amorphous phase of In-Ga-Zn-O with 5:1:3 cation stoichiometry, O atom (bonded to 2 In and 1 Ga; 3.87 Å from the defect) at interstitial H (charge -1; as a hydroxyl; nearest metals Ga at 2.4 Å, Ga at 2.5 Å, In at 2.6 Å, Zn at 3.0 Å and In at 3.1 Å)
functional: HSE06 on r²SCAN geometries
remark: such values missed their lab check; a learned potential made the glass; it may ionize in a larger cell; metals trap two of the electrons, and in HSE06 such forms are almost never as stable as charge +1; includes a lasting rearrangement of the glass
NQCC C_Q for ¹⁷O: 4.20 MHz

(111)-oriented Si surface capped with Cl atoms, reaction P(SiH3)3(g) + Cl* → P(SiH3)2* + SiH3Cl(g) (exchange with a surface group; the two bonds swap partners) at a surface Si atom, 1.15 nm² supercell
functional: transition-state theory on rev-vdW-DF2//r²SCAN+rVV10
remark: not checked against measurements
log10 of the reaction rate per free site (s⁻¹) from the gas phase at 1 Torr and 400 °C: -21.1
log10 of the reaction rate per free site (s⁻¹) from the gas phase at 1 Torr and 600 °C: -16.7
log10 of the reaction rate per free site (s⁻¹) from the gas phase at 1 Torr and 800 °C: -13.9
log10 of the reaction rate per free site (s⁻¹) from the gas phase at 1 Torr and 1000 °C: -12.0
log10 surface reaction rate constant (s⁻¹, from the adsorbed state, 400 °C): -12.7
log10 surface reaction rate constant (s⁻¹, from the adsorbed state, 600 °C): -7.9

hydroxylated m-ZrO2(-111) surface (4.5 bridging OH/nm²), reaction C4H12NSi* + H2 → C4H13NSi + H* at a full inhibitor layer of bis(dimethylamino)dimethylsilane (bound by SiMe2(NMe2)2 + H* → SiC4H12N* + C2H7N; 2.3 per nm²), 10 Pa gas pressure, 1.33 nm² cell
functional: transition-state theory on r²SCAN+rVV10
remark: this method missed its lab check on layers' densities and losses; a higher saddle may lie on the way
log10 of the net turnover frequency in s⁻¹ at 150 °C, neglecting competing reactions: -19.2
log10 of the net turnover frequency in s⁻¹ at 250 °C, neglecting competing reactions: -15.1
log10 of the net turnover frequency in s⁻¹ at 350 °C, neglecting competing reactions: -12.3
log10 of the net turnover frequency in s⁻¹ at 450 °C, neglecting competing reactions: -10.3

amorphous Si3N4 with 4.3 NH2 and 4.3 NH per 100 Å² of surface, (cyclopentadienyl)tris(dimethylamido)hafnium adsorbed on a full inhibitor layer of hexafluoroacetylacetone (enol) (bound by Hhfac + NH2* → C5HO2F6* + NH3; 1.7 per nm²), less one molecule per cell,, 1.16 nm² supercell
functional: transition-state theory on HSE06-D3(BJ)//r²SCAN+rVV10
remark: not checked against measurements; one patch of a glass that a learned potential made; the slab has a lower form; with estimated vibrations
Arrhenius E_des for intact molecular desorption at 250 °C: 1.03 eV
log10[k_des,mol (s⁻¹)] at 150 °C: 6.8
log10[k_des,mol (s⁻¹)] at 250 °C: 9.2
log10[k_des,mol (s⁻¹)] at 350 °C: 10.8